MACE-MPA-0 (machine-learned potential) run on MoRuSi (space group P-6m2) finished: B_0 = 327 GPa
HSE06 run on GaAl4BAs6 (space group P3m1) finished: calculated direct band gap = 0.911 eV
PBEsol run on Ta5VCr2 (space group I4/mmm), +1.5% (110) biaxial strain finished: V/N = 15.7 Å³/atom
DD-r2SCANH run on ZrTeFI (space group P1) finished: calculated electronic band gap = 1.70 eV